Simulation summary

With DFT-r2SCAN, we obtain for TlReO4 in P4/nbm a density of 6.80 g/cm^3, a formation energy ΔEcp relative to the most competing phases of 28 meV/atom and an E_coh of 5.13 eV per atom. In experiments on TlReO4 (phase not stated), the density is 6.89 g/cm³. Calculations on potassium tetrabromozincate (K2ZnBr4) in P2_1, No. 4 with r2SCAN+rVV10 yield a density of 3.43 g/cm^3, a formation energy ΔEcp relative to the most competing phases of -18 meV/atom and an E_coh of 2.95 eV per atom. With r2SCAN+rVV10, we obtain for NaWOF2 in Pna21 a density of 7.08 g/cm^3, a formation energy ΔEcp relative to the most competing phases of 515 meV/atom and an E_coh of 4.88 eV per atom. Calculations on RbTi(CO3)2 in R-3m, No. 166 with r2SCAN+rVV10 yield a density of 3.36 g/cm^3 and an E_coh of 5.92 eV per atom.